Calculated properties

CCo₂RuY (space group No. 123); r²SCAN; elastic stiffness constant C11: 276 GPa; elastic stiffness constant C12: 134 GPa; elastic stiffness constant C13: 86.8 GPa; elastic stiffness constant C33: 382 GPa; elastic stiffness constant C44: 83.8 GPa; elastic stiffness constant C66: 81.9 GPa
Ba2Au5In3 (space group P-4m2); r²SCAN; CIELAB lightness L*: 82; CIELAB red-green coordinate a*: 3; color parameter b*: 6; CIELAB chroma: 6